Computed values

## BaTaN2 in R-3m
LDA results
density of states within about 0.2 eV of the Fermi level: 0.371 states/eV per atom
mean Fermi velocity: 5.732 10⁵ m/s